With DFT-r2SCAN, we obtain for MnP-type PdSi in Pnma (remark: metallic, and in good metals electrons carry most of the heat) a Wiedemann–Franz electronic thermal conductivity at 300 K of 49 W m⁻¹ K⁻¹, a bulk-to-shear modulus ratio of 2.45, a longitudinal acoustic velocity of 5.77 km/s, a S-wave velocity VS of 2.97 km/s, a vm of 3.32 km/s, a ΘD of 403 K and a κ_min of 1.1 W m⁻¹ K⁻¹.
Calculations on Na2Eu(CO3)F3 in Pbca with DFT-r2SCAN yield an O 2p orbital occupancy per atom of 4.8, an oxygen 2p band centre (filled states only, valence band top at zero) of -2.84 eV, a F 2p orbital occupancy per atom of 5.6 and a fluorine 2p band centre (filled states only, valence band top at zero) of -3.01 eV.
With DFT-r2SCAN, we obtain for RbReO4 in I41/a a C16 of -3.5 GPa.
With DFT-r2SCAN, we obtain for Sc3IrGa3Sn2 in P-62m a Ga quadrupolar coupling constant CQ (absolute value) of 39.6 MHz, a Ga NQR frequency ν_NQR (highest line) of 19.9 MHz, an EFG Vzz (Sn) of -14.0 ×10²¹ V/m² and an electric field gradient asymmetry η at the tin nucleus of 0.00.
With DFT-r2SCAN, we obtain for Mg2PtSn2 in C2/m a free-carrier plasma frequency of 4.45 eV, a √⟨v_F²⟩ of 6.86 ×10⁵ m/s, a ρλ of 18.7 ×10⁻¹⁶ Ω m², a minimum plasma energy ħω_p of 3.44 eV, a highest plasma frequency ωp in any direction of 5.23 eV and a ρλ product along the best axis of 14.8 ×10⁻¹⁶ Ω m².
With DFT-r2SCAN, we obtain for merwinite (tricalcium magnesium disilicate) an electron density-of-states effective mass of 0.49 mₑ, a conduction band effective density of states Nc at 300 K of 8.5e+18 per cm³, an energy difference between the first and second conduction bands of 0.55 eV, an effective mass of holes of 7.8 mₑ, a hole density-of-states effective mass of 13 mₑ and a 300 K effective density of valence-band states NV of 1.2e+21 per cm³.
With DFT-HSE06, we obtain for weberite-type Na2Te2O7 a theoretical minimum direct energy gap of 2.70 eV, a bandgap calculated with spin–orbit coupling (SOC) of 2.70 eV and a theoretical Eg^dir (with SOC) of 2.71 eV.
Calculations on Mg2NbNi3Sb3 in Cc with DFT-r2SCAN yield an EFG Vzz (Nb) of -1.56 ×10²¹ V/m², an electric field gradient asymmetry η at the niobium nucleus of 0.66, a Nb quadrupolar coupling constant CQ (absolute value) of 12.0 MHz and a Nb NQR frequency ν_NQR (highest line) of 1.94 MHz.